Calculated properties

| Formula | Case | Theory | Remark | Result |
|---|---|---|---|---|
| clean (-111)-oriented monoclinic HfO2 surface | O atom (in C11H10Co2O5; bonded to C, and to Hf of the surface; one of 2 alike) of the adsorbed product of the step CCTBA → CO* + C11H10Co2O5* (CCTBA dissociates at its Co-C bond), coverage 0.76 per nm² | r2SCAN ΔSCF on r2SCAN+rVV10 geometries | not checked against measurements; the product may have lower forms | initial-state part of the O 1s shift (relative to O bonded to C in gaseous CCTBA) 0.66 eV |
| OH-terminated m-ZrO2(-111) (4.5 bridging OH nm⁻²) | O atom (in C9H17N2O3Zr; bonded to C and O, and to Zr of the surface) of the adsorbed product of the step O-Zr(C5H5)(NMe2)2* + O3 → O-Zr(C5H5)(NMe2)(NMeCH2-OOOH)* (earlier: ZrCp(NMe2)3 binds at O-H and loses NMe2 as HNMe2), coverage 0.75 per nm² | r2SCAN ΔSCF on r2SCAN+rVV10 geometries | its lab check passed, but had no case like this; the product may have lower forms | initial-state part of the O 1s shift (relative to the substrate's own line) 3.05 eV |
| hydroxylated (0001) surface of α-Al2O3 with a bridging OH density of 15.3 nm⁻² | O atom (in C4H10AlO4; bonded to C and O; accepting an H bond from O) of the adsorbed product of the step O-AlMe(OiPr)* + O3 → O-Al(OiPr)(OOOMe)* (earlier: AlMe2(OiPr) monomer binds at O-H and loses Me as CH4), coverage 0.73 per nm² | r2SCAN ΔSCF on r2SCAN+rVV10 geometries | not checked against measurements; the product may have lower forms | initial-state part of the O 1s shift (relative to O bonded to O in gaseous O3) -2.12 eV |
| a-SiO2 terminated by OSi(CH3)3 (2.1 nm⁻²) and OH (2.1 nm⁻²) | O atom (in O2; bonded to O, and to C of the surface) of reacted O2 (turned into CH3O2 (with CH3 from the slab, on Si)), coverage 0.69 per nm² | r2SCAN ΔSCF on r2SCAN+rVV10 geometries | its lab check passed, but had no case like this; one small patch, and a learned potential made the glass; the surface is metastable, as it has a lower form; other products may be lower | initial-state part of the O 1s shift (relative to the substrate's own line) 1.10 eV |